With r2SCAN, we obtain for Pd3AuSn2 in Pmc21 an Au-site Vzz of -5.67 ×10²¹ V/m², a gold electric field gradient (EFG) asymmetry parameter of 0.49, an Au quadrupolar coupling magnitude of 75.1 MHz and a highest Au NQR frequency of 39.0 MHz.

Calculations on TbPt₂Sn in P6₃/mmc with r2SCAN yield a Pt-site Vzz of -9.43 ×10²¹ V/m² and a platinum electric field gradient (EFG) asymmetry parameter of 0.00.

Calculations on Y2CoFeO6 in C2/m with r2SCAN+U yield an Y-site Vzz of -8.86 ×10²¹ V/m², an yttrium electric field gradient (EFG) asymmetry parameter of 0.59, a Co-site Vzz of 3.25 ×10²¹ V/m², a cobalt electric field gradient (EFG) asymmetry parameter of 0.74, a Co quadrupolar coupling magnitude of 33.0 MHz and a highest Co NQR frequency of 6.66 MHz.

With r2SCAN, we obtain for Pr₂Ir₂O₇ pyrochlore an Ir-site Vzz of -12.0 ×10²¹ V/m², an iridium electric field gradient (EFG) asymmetry parameter of 0.09, an Ir quadrupolar coupling magnitude of 236 MHz and a highest Ir NQR frequency of 118 MHz.